Calculations on Ag3Cu7 in R-3m with GGA-PBEsol yield a heat of formation of 0.10 eV/atom.

With WC, we obtain for Li2ZnSiSeSTe2 in P1 a ΔE_mix vs. C2 Li2ZnSiSe2Te2 and C2 Li2ZnSiS2Te2 of 1.301 meV per atom.

With GGA-PBEsol, we obtain for a (100) slab of BeZn3S4 in I-42m (film thickness 13.1 Å) a calculated lowest direct band-gap energy E_dir of 1.430 eV.

Calculations on a (10-10) slab of TiCoAl in P-62m (film thickness 19.9 Å) with GGA-PBEsol yield an E_surf of 2.34 J m⁻².